Simulation summary

formula	symmetry	system	method	total magnetic moment per atom [Bohr magnetons per atom]	experiment
rutile VO2	-	[110]–[001] shear strain: +0.75%	PBEsol+U	0.33	-
TiW3C2N2	P3m1	on the lattice of CrW3C2N2	r2SCAN	0.10	-
Ir4Mn intermetallic	#12	P = 2 GPa	PBEsol+SOC	0.00	-
Fe2Pt5Zn intermetallic	#139	-	PBEsol	0.82	-
MnCo2Ga3 intermetallic	#123	cell parameters taken from MnCo2Al3	AM05	0.34	-
V3Se4Te2	#156	ferromagnetic	rev-vdW-DF2	0.30	-
lithium samarium gold phosphide LiSmAu2P2	#164	-	WC	0.89	-
gadolinium copper silicide GdCuSi	#194	-4.5% isotropic strain within the (10-10) plane	mBEEF	2.37	unstrained GdCuSi (AlB2 type, P6/mmm): saturation moment per atom = 2.3 μB